Within PBEsol on r2SCAN+rVV10 geometries, Gd in place of Hf paired with a vacancy of O at the 180° domain wall on (010) in polar orthorhombic (Pca21) HfO2 (with the tetragonal pattern reversed and the polar layers in register, which is locally Pbca, charge +1, defect at (0, 0, 0) and (0.25, -0.25, 0.25) of the non-polar parent's cell, 3-fold O site, one defect per 53 Å² of wall, wall moving with oxygen crossing the cation plane) (remark: not checked against measurements; uncorrected for its images' field, which can attract the wall) is found to have a domain-wall step barrier through the defect, easier direction of 0.866 eV, a migration barrier for the domain-wall step through the defect, harder direction of 0.988 eV, a largest overall uphill energy for the domain wall to get past the defect, easier of the two directions of 0.947 eV and a highest overall energy barrier for domain-wall motion past the defect in the harder direction of 0.988 eV.
NbBe12 (space group I4/mmm) (r2SCAN structure) was studied in DFT-PBEsol, where its G/A (ballistic) across (001) equals 0.593 ×10¹⁵ S/m², its G/A (ballistic) across (100) equals 0.398 ×10¹⁵ S/m², its G/A (ballistic) across (110) equals 0.418 ×10¹⁵ S/m², its G/A (ballistic) across (101) equals 0.551 ×10¹⁵ S/m² and its G/A (ballistic) across (111) equals 0.524 ×10¹⁵ S/m².
an adlayer of Cp on Rh(211) (supercell area of 1.07 nm²) was studied in RPBE//rev-vdW-DF2 (remark: not checked against measurements), where its E_form per adsorbate (mean, 0.9 nm⁻², reference states CH₄(g), H₂(g)) equals 5.26 eV, its E_form per adsorbate (mean, 1.9 nm⁻², reference states CH₄(g), H₂(g)) equals 5.33 eV, its E_form per adsorbate (mean, 2.8 nm⁻², reference states CH₄(g), H₂(g)) equals 5.71 eV and its E_form per adsorbate (mean, 3.7 nm⁻², reference states CH₄(g), H₂(g)) equals 6.32 eV.
CH₃CH₂C(O)CCHCHC(ads) → CH₃CH₂CO(ads) + CCHCHC(ads) on Co(0001) was studied in harmonic transition-state theory on RPBE//rev-vdW-DF2, where its log₁₀ of the forward rate constant k_f (s⁻¹) at 200 °C equals 8.3, its log₁₀ of the forward rate constant k_f (s⁻¹) at 300 °C equals 9.2, its log₁₀ of the forward rate constant k_f (s⁻¹) at 400 °C equals 9.8 and its 300 °C reverse rate constant per site at unit coverages, log10(k/s⁻¹) equals 9.2.
Within RPBE//rev-vdW-DF2, Al(CH3)Cl2 adsorbed on Al/Ir-terminated IrAl(110) (remark: the same calculation in rev-vdW-DF2 missed its lab check) is found to have an E_ad (negative = bound) of -0.93 eV and an E_f (vs. Al(s), CH₄(g), HCl(g), H₂(g)) of -2.35 eV.
Within PBEsol ΔSCF on r2SCAN geometries, interstitial H next to interstitial O in bixbyite In2O3 (space group Ia-3) (charge -1, atom: O with 4 In at 2.03 to 2.53 Å and 1 O at 2.44 Å, 2.4 Å from the defect) (remark: such values missed their lab check) is found to have an O 1s core-electron binding energy shift (ΔCEBE) relative to the pristine lattice of -1.00 eV.
Within r2SCAN+rVV10//rev-vdW-DF2, AlH(CH₃)Cl* dissociation into AlHCl* and CH₃* on the Al/Co-terminated CoAl(110) surface (remark: the same calculation in rev-vdW-DF2 missed its lab check; no saddle, as the path falls straight to the products; the slab's lower magnetic state isn't used) is found to have an energy of the highest point on the proposed path relative to the adsorbed reactant of 0.10 eV and an E_max(proposed path) − E(gas-phase reactant) of -2.94 eV.
Within HSE06 (partly with r2SCAN force constants) + T-matrix and Boltzmann transport, substitutional hafnium on the zinc site (HfZn) in indium gallium zinc oxide (space group R3m) (ordered host, 1×10²⁰ defects per cm³ in charge state +2, excluding free-carrier scattering) (remark: the same calculation in r2SCAN missed its lab check on dopants that give free carriers; the defect's scattering is probably a little low; the real, disordered material conducts heat much less well) is found to have a phonon thermal conductivity normal to the c-axis at room temperature of 21.5 W/(m·K) and a phonon thermal conductivity parallel to the c-axis at room temperature of 16.4 W/(m·K).
Within ωB97M-V/SMD//B3LYP-D4 with 12 explicit outer waters and a learned potential's vibrations, the aqueous conversion of [Fe(CN)2(H2O)4] (octahedral, quintet, ligand bound by 2 C) to [Fe(CN)2(H2O)3] (trigonal bipyramidal, quintet, ligand bound by 2 C) (balanced by liquid water; ligand, in any protonation state: cyanide) (remark: not checked against measurements; unsure by about 10 kJ/mol) is found to have a ΔG° at 25 °C of 21.0 kJ mol⁻¹.
Within r2SCAN+rVV10, the reaction O-H* + Ru(EtCp)2 → O-Ru(EtCp)* + EtCpH (Ru(EtCp)2 = bis(ethylcyclopentadienyl)ruthenium) at a full inhibitor layer of butylphosphonic acid (bound by BuPO3H2 + OH* → PC4H10O3* + H2O; 3.4 per nm²) on amorphous SiO₂ with 4.1 OH/nm² (surface cell area 1.45 nm²) (remark: not checked against measurements; from a constrained structure, not a true saddle; one patch of a glass that a learned potential made; the slab has a lower form) is found to have a transition-state level, with the zero of energy at the separated reactants of 6.93 eV and an activation barrier from the adsorbed state of 7.81 eV.
In/Ta co-substituted Pca2₁ HfO₂ (In on 6.25% of cation sites, Ta on 6.25% of cation sites) (relaxed lattice parameters and positions (zero stress), one Hf₂₈In₂Ta₂O₆₄ SQS, no configurational averaging) was studied in r2SCAN+rVV10, where its ECN of In equals 6.6, its mean In bond length equals 2.192 Å, its ECN of Hf equals 6.8, its mean Hf bond length equals 2.130 Å, its ECN of Ta equals 6.6 and its mean Ta bond length equals 2.045 Å.
Within DFT-r2SCAN, an O atom (bonded to 1 Ga and 2 Zn; 3.87 Å from the defect) at interstitial H (charge -1; as a hydroxyl; nearest metals Zn at 2.2 Å, Ga at 2.3 Å, Zn at 2.5 Å, Zn at 2.6 Å and Zn at 2.7 Å) in gallium zinc oxide (amorphous, 1 Ga per 5 Zn) (remark: such values missed their lab check; a learned potential made the glass; metals trap two of the electrons, and in HSE06 such forms are almost never as stable as charge +1; includes a lasting rearrangement of the glass) is found to have an oxygen-17 quadrupolar coupling C_Q of 3.82 MHz and a η_Q of 0.70.
Within ωB97X-D3(BJ), the gas-phase protolysis Pt(CH3)2(cod) + HI → Pt(CH3)(cod)I + CH4 (cod: 1,5-cyclooctadiene) is found to have a Δ_rS(298 K, 1 bar) of -5.5 J/(mol K) and a ΔZPVE from reactants to products of 11.0 kJ mol⁻¹.
Within transition-state theory on HSE06-D3(BJ)//r2SCAN+rVV10 with a CCSD(T) cluster correction, the etch step (*N)2(*NH)Si(SH) + HF(g) → (*N)2(*NH)SiF + H2S(g) (HF replacing SH) on (0001)-oriented β-Si₃N₄ covered by NH₂ and NH species at respective areal densities of 6.0 and 6.0 per nm² (cell area 1.50 nm²) (remark: r2SCAN+rVV10 missed its lab check on barriers) is found to have a log10(r/s⁻¹) for barrier crossing per vacant site from the gas at 1 Torr and 25 °C of -25.4, a log10(r/s⁻¹) for barrier crossing per vacant site from the gas at 1 Torr and 250 °C of -13.4, a log10(r/s⁻¹) for barrier crossing per vacant site from the gas at 1 Torr and 600 °C of -7.0, a log10 of the rate constant in s⁻¹ for reaction from the adsorbed state at 25 °C of -21.2, a log10 of the rate constant in s⁻¹ for reaction from the adsorbed state at 250 °C of -6.9 and a log10 of the rate constant in s⁻¹ for reaction from the adsorbed state at 600 °C of 0.7.
An O atom (bonded to 2 In, 1 Ga and 1 Zn; 3.88 Å from the defect) at interstitial H (charge -1; as H on metal; nearest metals Zn at 1.6 Å, Ga at 2.2 Å, Zn at 2.7 Å, Ga at 2.9 Å and In at 3.0 Å) in amorphous phase of In-Ga-Zn-O with 1:3:2 cation stoichiometry was studied in DFT-r2SCAN (remark: not checked against measurements; a learned potential made the glass; usually not the lowest form at this charge; without the cell's charged background, about 0.2 eV higher per unit of positive charge; with the core hole its sign may differ), where its initial-state contribution to the O 1s binding energy shift from the average over O atoms in the defect-free film equals 0.42 eV and its defect-induced initial-state shift in the O 1s binding energy of the same atom equals 0.01 eV.
the gas-phase addition reaction of MoOCl₃ with BH₃ giving MoH(BH₂O)Cl₃ was studied in PW6B95-D3(BJ)//ωB97X-D3(BJ) (ωB97X-V for some structures) (remark: not checked against measurements), where its reaction enthalpy ΔH_r (298 K) equals -84.1 kJ mol⁻¹.
the reaction EtCpH* → (EtCp)* + H* on Si-terminated IrSi(011) (axes b < a < c) (EtCpH: 1-ethylcyclopentadiene) was studied in harmonic transition-state theory on rev-vdW-DF2 (remark: this method missed its lab check on barriers), where its log₁₀ of the forward rate constant k_f (s⁻¹) at 200 °C equals 6.7, its log₁₀ of the forward rate constant k_f (s⁻¹) at 300 °C equals 7.9, its log₁₀ of the forward rate constant k_f (s⁻¹) at 400 °C equals 8.7, its 300 °C reverse rate constant per site at unit coverages, log10(k/s⁻¹) equals 8.9 and its log10 of the reaction probability per incident gas molecule at 300 °C equals 0.0.
Within transition-state theory on CCSD(T)//PBE0-D3(BJ), the gas-phase reaction Zr(tBu)Cl3 → ZrHCl3 + Me2C=CH2 (remark: not checked against measurements) is found to have a log10 of the high-pressure-limit rate constant in s⁻¹ at 200 °C of -0.6, a log10 of the high-pressure-limit rate constant in s⁻¹ at 300 °C of 1.9 and a log10 of the high-pressure-limit rate constant in s⁻¹ at 400 °C of 3.6.
Within DFT-PBEsol, Ti- and O-deficient BaTiO₃ perovskite (1 V_Ti and 2 V_O in 8 formula units) (lowest-energy config. found, stress = 0, SG Cm, pseudocubic a ≤ b ≤ c) (remark: not checked against measurements; the cell is polar, so this may be a frozen ferroelectric's response; includes local shifts around the defects) is found to have a formal-charge ionic polarization of 14.0 μC/cm2.
Within r2SCAN-D4//ωB97X-D3(BJ), the appearance of O⁺ from gaseous RuO₂F₂ under electron impact (co-products: RuOF₂ + 2 e⁻) (remark: not checked against measurements) is found to have a minimum energy thermochemically required for the reaction at 0 K of 17.87 eV.
The reaction La* + F* + SiI4(g) → LaI* + SiFI3(g) at a top La atom (originally bonded to 9 F) on (0001) surface of LaF₃ (1.33 nm² supercell) was studied in rev-vdW-DF2//r2SCAN+rVV10 (remark: not checked against measurements), where its ΔE_uptake of the ligand equals -0.55 eV.
the aqueous cleavage of the Ge-F bond of [GeF5-F]²⁻ by OH⁻ (3 further explicit waters, etchant at 1 mol/L, dissociative path) was studied in LC-ωPBE-D3(BJ)/SMD//B3LYP-D4 (remark: this method missed its lab check; no saddle was found, so a constrained structure stands in for it; continuum solvation is poor at so high a charge), where its Gibbs energy of the first transition state relative to the separated reactants (Ge-F breaks, 25 °C) equals 143.2 kJ/mol and its Gibbs free energy ΔG at 25 °C of the second transition state, in which the Ge–O bond forms and hydrogen is transferred, referenced to infinitely separated reactants equals 145.8 kJ mol⁻¹.
(Zn, Hf)-codoped GaN in the rocksalt structure (25% and 25% of cation sites, respectively) (relaxed lattice parameters and positions (zero stress), one Ga₂₄Zn₁₂Hf₁₂N₄₈ SQS, no configurational averaging) was studied in r2SCAN+rVV10, where its average Bader charge of Ga equals 1.71 e, its average Bader charge of Hf equals 2.43 e, its average Bader charge of Zn equals 1.17 e and its average Bader charge of N equals -1.75 e.
One CO2 molecule in organosilicate glass (SiCOH) with 25% of its bridges as Si-CH₂-Si (Si₃₂C₁₆O₄₈H₃₂ model) (most favorable site in one cell, center to nearest glass atom 2.94 Å before insertion, shortest contact after insertion 2.75 Å for O–H) was studied in rev-vdW-DF2 on r2SCAN+rVV10 geometries (remark: not checked against measurements; the glass is a bond-switching model), where its incorporation energy E_inc (free-gas reference, negative means bound) equals -0.43 eV.